DFT results

Q: What does GGA-PBEsol give for ordered Li0.5K1.5S (P-4m2)?
A: The effective mass of electrons is 0.36 m0.

Q: What does GGA-PBEsol give for CdLi2GeS2Te2 (Fmm2)?
A: The effective mass of electrons is 0.27 m0.

Q: What does r²SCAN give for Zn4SnGe3N8 (P1)?
A: The effective mass of electrons is 0.17 m0.

Q: What does GGA-PBEsol give for BiKF4 (P4/mmm)?
A: The effective mass of electrons is 0.52 m0.

Q: What does vdW-DF3-opt1 give for GaInAg2GeO6 (C2)?
A: The effective mass of electrons is 0.39 m0.

Q: What does GGA-PBEsol give for Zn2Ge2P3Bi (C2)?
A: The effective mass of electrons is 0.06 m0.

Task: estimate the r²SCAN result for ordered AlAs0.8Sb0.2 (I-4) (remark: doubtful).
Answer: effective mass of electrons 0.32 m0

Task: estimate the r²SCAN result for RbK2P (Fm-3m).
Answer: effective mass of electrons 0.19 m0

Q: What does HSE give for MoWSn2S8 (P3m1) (remark: doubtful: the gap is so narrow that the bands may be inverted)?
A: The effective mass of electrons is 0.59 m0.

Q: What does HSE give for SnAlSrH (P3m1)?
A: The effective mass of electrons is 0.27 m0.

Q: What does rMGGAC give for ZrSrAsPO8 (Cm) (remark: doubtful)?
A: The effective mass of electrons is 1.55 m0.

Task: estimate the r²SCAN result for K2SnCl2I4 (C2/m).
Answer: effective mass of electrons 0.46 m0

Q: What does TASK give for AlGaScN3 (Imm2)?
A: The effective mass of electrons is 0.53 m0.

Q: What does rMGGAC give for Y2GeBr2 (R-3m)?
A: The effective mass of electrons is 0.38 m0.

Q: What does r²SCAN give for KLiCdO2 (P3m1)?
A: The effective mass of electrons is 0.34 m0.

Q: What does r²SCAN give for Zn3MgSTe3 (Pmm2)?
A: The effective mass of electrons is 0.17 m0.

Task: estimate the GGA-PBEsol result for MgBa2Te2Cl2 (I4/mmm).
Answer: effective mass of electrons 0.43 m0

Q: What does r²SCAN give for Zn2CdMg2S5 (I-4m2)?
A: The effective mass of electrons is 0.23 m0.

Q: What does r²SCAN give for YAuO2 (R-3m)?
A: The effective mass of electrons is 0.42 m0.

Task: estimate the GGA-PBEsol result for SrSi2 (Pnma).
Answer: effective mass of electrons 0.34 m0

Q: What does r²SCAN give for AlGaTlP3 (P3m1)?
A: The effective mass of electrons is 0.10 m0.

Task: estimate the LDA result for ZrCs2Cl4Br2 (C2/m) (remark: doubtful).
Answer: effective mass of electrons 2.12 m0

Q: What does rMS-RPBEl give for Mg5S2SeTe2 (R3m)?
A: The effective mass of electrons is 0.26 m0.

Task: estimate the LDA result for KN3 (R-3m).
Answer: effective mass of electrons 1.05 m0